Computed values

At the r2SCAN meta-GGA level, cubic SnPdRhHf [F-43m, no. 216] shows a small-sphere absorption in water over the 400–700 nm range of 13 μm²/μm³ and a small-sphere absorption in water over the 700–1350 nm range of 7.3 μm²/μm³.
According to r2SCAN meta-GGA, Y2Fe2Al [Immm] has a ⟨V_Bader⟩(Y) of 17.1 Å3, a ⟨V_Bader⟩(Fe) of 23.4 Å3 and a ⟨V_Bader⟩(Al) of 19.4 Å3.
According to r2SCAN meta-GGA, trigonal Ni2LaSrP2 [P-3m1, no. 164] has a real part of the dielectric function at 633 nm of 0.67 and an ε2 at 633 nm of 14.
At the r2SCAN meta-GGA level, LaCoIr [C2/m] shows an elastic tensor component C44 of 34.8 GPa, an elastic tensor component C55 of 47.1 GPa, an elastic tensor component C66 of 35.3 GPa, an elastic tensor component C15 of -10.6 GPa, an elastic tensor component C25 of 11.7 GPa and an elastic tensor component C35 of -10.4 GPa.
According to r2SCAN meta-GGA, tetragonal SnGaIr [I4/mmm, no. 139] has a shear modulus of 47.3 GPa, a Young's modulus (Y) of 127 GPa, a Poisson ratio of 0.34, a volumetric mass density of 10.9 g/cm³, a bulk modulus of 135 GPa and a universal anisotropy of 0.46.
According to r2SCAN meta-GGA, tetragonal Pt4Ba2Sb3As [P-4m2, no. 115] has a DOS at EF with SOC of 0.57 per eV per atom.
At the r²SCAN+U level, monoclinic CrYO4 [P21/c, no. 14] shows a net magnetic moment μ of 0.17 Bohr magnetons per atom.
According to r²SCAN+rVV10, orthorhombic La4As3S [Cmmm, no. 65] has an elastic tensor component C11 of 131 GPa, an elastic tensor component C12 of 24.6 GPa, an elastic tensor component C13 of 69.0 GPa, an elastic tensor component C22 of 177 GPa, an elastic tensor component C23 of 25.2 GPa and an elastic tensor component C33 of 133 GPa.
According to r2SCAN meta-GGA, tetragonal In2Pd2La [I4/mmm, no. 139] has a ⟨V_Bader⟩(La) of 23.7 Å3, a ⟨V_Bader⟩(Pd) of 23.9 Å3 and a ⟨V_Bader⟩(In) of 21.1 Å3.
At the r2SCAN meta-GGA level, tetragonal HgCu2O4 [I41/amd, no. 141] shows a Vzz(Cu) of -15.5 ×10²¹ V/m², an EFG asymmetry parameter η at the Cu site of 0.23, a modulus of the copper nuclear quadrupole coupling e²Qq/h of 82.3 MHz, a maximum copper nuclear quadrupole resonance (NQR) frequency of 41.5 MHz, a Vzz(O) of -7.75 ×10²¹ V/m² and an EFG asymmetry parameter η at the O site of 0.11.
According to r2SCAN meta-GGA, cubic PtZnBa2O6 [Fm-3m, no. 225] has a plasma frequency of 1.21 eV, a root mean square (RMS) electron velocity on the Fermi surface of 1.67 ×10⁵ m/s, a ρ·λ of 62.4 ×10⁻¹⁶ Ω m² and a charge-current spin polarization Pj of -100 %.
According to r²SCAN+rVV10, monoclinic C6H2BrF3 [Pc, no. 7] has a NN C–H separation of 1.08 Å, a NN C–F separation of 1.34 Å, a shortest C–C bond length of 1.38 Å and a NN C–Br separation of 1.87 Å.
According to r2SCAN meta-GGA, orthorhombic Fe5Mn3 [Cmmm, no. 65] has a formation energy per atom of 0.08 eV/atom.
At the r2SCAN meta-GGA level, rhombohedral Al3Pt4Mn [R-3m, no. 166] shows a plasma frequency of 5.78 eV, a root mean square (RMS) electron velocity on the Fermi surface of 8.20 ×10⁵ m/s, a ρ·λ of 12.6 ×10⁻¹⁶ Ω m², a plasma frequency along the direction where it is lowest of 4.68 eV, a largest principal value of ωp of 6.26 eV and a product of resistivity and electron mean free path along the most favourable axis of 10.9 ×10⁻¹⁶ Ω m².
At the r2SCAN meta-GGA level, La3NbO7 [C2221] shows a ⟨V_Bader⟩(La) of 18.5 Å3, a ⟨V_Bader⟩(Nb) of 9.2 Å3 and a ⟨V_Bader⟩(O) of 14.8 Å3.
At the r2SCAN meta-GGA level, monoclinic AlNa3B4O9 [P21/m, no. 11] shows a Vzz(Al) of -1.05 ×10²¹ V/m², an EFG asymmetry parameter η at the Al site of 0.61, a modulus of the aluminum nuclear quadrupole coupling e²Qq/h of 3.71 MHz and a maximum aluminum nuclear quadrupole resonance (NQR) frequency of 1.05 MHz.
At the r2SCAN meta-GGA level, orthorhombic GaMgLa2S5 [Cmc21, no. 36] shows a modulus of the gallium nuclear quadrupole coupling e²Qq/h of 19.5 MHz and a maximum gallium nuclear quadrupole resonance (NQR) frequency of 10.2 MHz.
According to r2SCAN meta-GGA, tetragonal Sn3GaPd4La2 [P-4m2, no. 115] has a maximum ρλ over the transport axes of 25.9 ×10⁻¹⁶ Ω m².
According to HSE06 hybrid DFT, triclinic C4H8AgBF4S2 [P-1, no. 2] has a calculated band gap Eg of 4.05 eV.
At the r2SCAN meta-GGA level, orthorhombic GaIrEr [Pnma, no. 62] shows a formation energy per atom of -0.99 eV/atom.
According to r2SCAN meta-GGA, orthorhombic Pt5IrNi2 [Pbam, no. 55] has a magnitude of the Ni spin magnetic moment with spin-orbit coupling of 1.00 Bohr magnetons.
At the r²SCAN+rVV10 level, rhombohedral GaPtSr2 [R3m, no. 160] shows a platinum 5d occupation number per atom of 9.2, a DOS-weighted average of E − EF over occupied Pt 5d states of -3.33 eV, a gallium 4s occupation number per atom of 1.5, a DOS-weighted average of E − EF over occupied Ga 4s states of -6.41 eV, a gallium 4p occupation number per atom of 2.7 and a DOS-weighted average of E − EF over occupied Ga 4p states of -2.49 eV.
At the r2SCAN meta-GGA level, Ba3Au2Sn2 [C2/m] shows a Ba 5d partial density of states at the Fermi level per eV per Ba atom of 0.49, an Au 5d partial density of states at the Fermi level per eV per Au atom of 0.062, a Sn 5s partial density of states at the Fermi level per eV per Sn atom of 0.021 and a Sn 5p partial density of states at the Fermi level per eV per Sn atom of 0.82.
According to r2SCAN meta-GGA, orthorhombic Ir3YSi2 [Imma, no. 74] has an unscreened Drude ħω_p of 3.58 eV, a minimum unscreened plasma energy over polarizations of 2.42 eV, a lowest plasmon energy of 20.09 eV, a solar-weighted absorptance of an optically thick sample of 49 %, a luminous transmittance of a 10 nm thick film of 24 % and a spectral width of the indefinite-permittivity range of 0.07 eV.
According to r²SCAN+rVV10, Na3Li2I3Br2 [I4/mmm] has an E(VB) − E(VB−1) of 0.00 eV.
According to r2SCAN meta-GGA, tetragonal Ga3Au4Sr2Ge [P-4m2, no. 115] has a NN Au–Ga separation of 2.57 Å, a NN Au–Ge separation of 2.64 Å and a NN Sr–Au separation of 3.43 Å.
At the r2SCAN meta-GGA level, cubic RuMoNb6 [Pm-3, no. 200] shows an unscreened Drude ħω_p of 3.87 eV, a lowest plasmon energy of 10.62 eV, a plasmonic FOM (−Re ε/Im ε) at 633 nm of 0.11, a solar-weighted absorptance of an optically thick sample of 31 %, a luminous transmittance of a 10 nm thick film of 11 % and a mean imaginary part of the interband dielectric function from 800 to 2500 nm of 70.
At the r2SCAN meta-GGA level, monoclinic KCdC2O6 [C2/c, no. 15] shows a net magnetic moment μ of 0.10 Bohr magnetons per atom.
According to r2SCAN meta-GGA, tetragonal ZnCuTi [P4/nmm, no. 129] has a Vzz(Ti) of 0.82 ×10²¹ V/m², an EFG asymmetry parameter η at the Ti site of 0.00, a modulus of the titanium nuclear quadrupole coupling e²Qq/h of 4.92 MHz, a maximum titanium nuclear quadrupole resonance (NQR) frequency of 1.05 MHz, a Vzz(Cu) of -1.74 ×10²¹ V/m² and an EFG asymmetry parameter η at the Cu site of 0.00.
According to r2SCAN meta-GGA, ScTiGa2 [P4/mmm] has a scandium 3d occupation number per atom of 2.0, a DOS-weighted average of E − EF over occupied Sc 3d states of -1.76 eV, a titanium 3d occupation number per atom of 2.9, a DOS-weighted average of E − EF over occupied Ti 3d states of -1.45 eV, a gallium 4s occupation number per atom of 1.1 and a DOS-weighted average of E − EF over occupied Ga 4s states of -6.76 eV.
At the r2SCAN meta-GGA level, cubic Al2CuNi [Fm-3m, no. 225] shows a ⟨V_Bader⟩(Ni) of 18.9 Å3, a ⟨V_Bader⟩(Cu) of 16.8 Å3 and a ⟨V_Bader⟩(Al) of 6.7 Å3.
At the r²SCAN+rVV10 level, monoclinic Y6Si2Te3Se [C2/m, no. 12] shows an interband contribution to ε2 at 3 eV of 7.1 and an interband contribution to ε2 at 5 eV of 9.2.